Simulation summary

Crystal & Space group & experiment & Method & Result \\
\hline
Cu6Zn3As4S12 & P1 & Cu6Zn3As4S12 (hexagonal, R3): density = 4.38 g/cm³ (calculated from X-ray cell) & r2SCAN & mass density 4.38 g/cc; energy relative to competing phases 34 meV per atom; cohesive energy per atom 3.41 eV/atom \\
Sr$_{3}$In$_{3}$Al & C2/m & - & r2SCAN+rVV10 & mass density 4.72 g/cc; energy relative to competing phases 19 meV per atom; cohesive energy per atom 3.01 eV/atom; N(E$_{F}$) 0.63 per eV per atom \\
Sr$_{3}$Ir$_{2}$O$_{7}$ & P2/c & - & r2SCAN & mass density 7.94 g/cc; energy relative to competing phases 31 meV per atom; cohesive energy per atom 5.32 eV/atom \\
BiHgO$_{3}$ & R3 & - & r2SCAN+rVV10 & mass density 10.38 g/cc; energy relative to competing phases 80 meV per atom; cohesive energy per atom 3.17 eV/atom \\
half-Heusler LaPdBi & - & - & r2SCAN+rVV10 & mass density 9.23 g/cc; energy relative to competing phases -83 meV per atom; cohesive energy per atom 4.83 eV/atom \\
ordered AlAs$_{0.5}$P$_{0.5}$ & P$\bar{4}$m2 & - & r2SCAN+rVV10 & mass density 3.08 g/cc; energy relative to competing phases 6 meV per atom; cohesive energy per atom 4.19 eV/atom \\
LaBiOS2 & P4/nmm & - & r2SCAN+D4 & mass density 6.23 g/cc; energy relative to competing phases -4 meV per atom \\
YScZn & Pnma & - & r2SCAN & mass density 4.79 g/cc; energy relative to competing phases 4 meV per atom; cohesive energy per atom 3.49 eV/atom; N(E$_{F}$) 0.25 per eV per atom \\
Ca23ZnHf4O32 & Amm2 & - & r2SCAN0 & mass density 4.32 g/cc; energy relative to competing phases 30 meV per atom \\
La$_{2}$Ni$_{2}$I & P6$_{3}$/mmc & - & r2SCAN+rVV10 & mass density 6.75 g/cc; energy relative to competing phases 9 meV per atom; cohesive energy per atom 4.71 eV/atom; N(E$_{F}$) 0.80 per eV per atom \\
InTe3 & Cmcm & - & r2SCAN+rVV10 & mass density 6.70 g/cc; energy relative to competing phases 80 meV per atom; cohesive energy per atom 2.71 eV/atom; N(E$_{F}$) 0.35 per eV per atom \\
TlSe-type TlInTe$_{2}$ & - & - & r2SCAN+rVV10 & mass density 7.27 g/cc; energy relative to competing phases -82 meV per atom; cohesive energy per atom 2.98 eV/atom \\
CuSbF$_{6}$ & Fm$\bar{3}$m & - & r2SCAN & mass density 3.79 g/cc; energy relative to competing phases 62 meV per atom; cohesive energy per atom 3.64 eV/atom \\
SbTeSe4 & P-1 & - & r2SCAN+rVV10 & mass density 4.83 g/cc; energy relative to competing phases 89 meV per atom; cohesive energy per atom 2.72 eV/atom \\
Mg16MnSn15O48 & R3 & - & r2SCANh & mass density 5.61 g/cc; energy relative to competing phases 18 meV per atom \\
ZnSbO2Cl & P21/c & - & r2SCAN+rVV10 & mass density 4.54 g/cc; energy relative to competing phases 37 meV per atom; cohesive energy per atom 3.77 eV/atom \\